Computed values

[r²SCAN+rVV10] clean (110) surface of GaAs following HF adsorption to a coverage of 2.2 molecules/nm², cell area 1.35 nm² (remark: from a provisional projection): mean F-Ga ICOHP for added fluorine bonded to 1 Ga = -6.48 eV, ICOBI bond index of the F–Ga bonds, averaged over added F with Ga coordination number 1 = 0.64
[r²SCAN+rVV10] amorphous InGaZnO4 with 1.7 oxygen atoms per nm² of its clean surface exchanged for fluorine at 2 F per O, cell area 1.16 nm² (remark: from a provisional projection; one patch of a glass that a learned potential made): mean F-Ga ICOHP for added fluorine bonded to 1 Ga = -7.25 eV, ICOBI bond index of the F–Ga bonds, averaged over added F with Ga coordination number 1 = 0.70
[r²SCAN+rVV10] hydroxyl-covered β-Ga2O3(010) (5.8 bridging and 5.8 terminal OH/nm²) after OH-to-F ligand exchange at 0.7 sites/nm², cell area 1.37 nm² (remark: from a provisional projection): mean F-Ga ICOHP for added fluorine bonded to 1 Ga = -6.21 eV, ICOBI bond index of the F–Ga bonds, averaged over added F with Ga coordination number 1 = 0.55
[r²SCAN+rVV10] GaN(0001) with every outermost Ga singly capped (NH2:NH3 = 3:1), following NH2 → F ligand exchange at 2.9 nm⁻², cell area 1.05 nm² (remark: from a provisional projection; the polar slab has an unscreened field): mean F-Ga ICOHP for added fluorine bonded to 1 Ga = -6.15 eV, ICOBI bond index of the F–Ga bonds, averaged over added F with Ga coordination number 1 = 0.54